At the PBEsol level, the strontium zirconium titanium oxide Sr₂ZrTiO₆ (space group I4/m, #87) shows an energy of formation of -3.3 eV per atom. According to r2SCAN, HfTi2SnO8 (space group Imm2) has an energy of formation of -3.1 eV per atom. At the PBEsol level, the lithium cobalt arsenide LiCoAs (space group P4/nmm, #129) shows an energy of formation of -0.5 eV per atom. According to MACE-MPA-0 (machine-learned potential), YNiAl (space group P-62m) has an energy of formation of -0.6 eV per atom.